DFT results

compound	space group	system	functional	remark	formation energy [eV]
hexagonal Co₃Zn	P-6m2	neutral V_Co (next to 9 Co and 3 Zn), Zn-rich limit, 36-atom supercell	PBEsol	-	1.85
tetragonal YFeB	P4/nmm	neutral V_Y, relative to the pure elements, supercell of 24 atoms	r2SCAN	doubtful: it includes the strain energy of another functional's geometry	3.34
tetragonal Ta₄CrFe₃	P4/mmm	neutral Cᵢ, relative to the pure elements, supercell of 32 atoms	SevenNet-0 (machine-learned potential)	-	-0.35
cubic CaLaInSn	F-43m	neutral Ca_Sn, relative to the pure elements, supercell of 32 atoms	HSE06	doubtful: it includes the strain energy of another functional's geometry	0.54
orthorhombic ScCuB	Cmcm	neutral V_Cu, relative to the pure elements, supercell of 30 atoms	r2SCAN+rVV10	doubtful: it includes the strain energy of another functional's geometry	1.27
cubic Sr₂HfAlO₆	Fm-3m	neutral V_Hf, relative to the pure elements, supercell of 40 atoms	HSE06	doubtful: it includes the strain energy of another functional's geometry	20.47
orthorhombic BaSr₂AlO	Pmmm	neutral V_O, relative to the pure elements, supercell of 30 atoms	SevenNet-l3i5 (machine-learned potential)	-	5.68
orthorhombic HfSnSi₂O₈	Cmmm	neutral Hf_Sn, relative to the pure elements, supercell of 48 atoms	rev-vdW-DF2	doubtful: it includes the strain energy of another functional's geometry	-5.51
orthorhombic UPd₅Al₂	Fmmm	neutral V_Al, relative to the pure elements, supercell of 32 atoms	PBEsol	-	1.97
monoclinic Na₂BiSbTe₄	P2/m	neutral Sb_Bi, relative to the pure elements, supercell of 32 atoms	PET-OMat-S (machine-learned potential)	-	0.32
tetragonal MgScPd₆	P4/mmm	neutral Sc_Mg, relative to the pure elements, supercell of 32 atoms	PBEsol	-	-1.65
BaLa2S4	Cmcm	neutral S vacancy (next to 3 La), 28-atom cell, from the pure elements	r2SCAN	-	4.71
trigonal Nb₂MoCN₂	P3m1	neutral V_C, relative to the pure elements, supercell of 24 atoms	PBEsol	-	2.84
monoclinic GaAl₅N₅P	Cm	neutral V_Al (site 2 of 5), relative to the pure elements, supercell of 36 atoms	LAK	doubtful: it includes the strain energy of another functional's geometry	2.31
monoclinic Cd₅S₃Te₂	Cm	neutral V_S (site 2 of 3), relative to the pure elements, supercell of 30 atoms	HSE06	-	2.98
hexagonal UPtAl	P-62m	neutral U_Pt (next to 3 Al and 6 U), relative to the pure elements, supercell of 27 atoms	PBEsol	-	1.51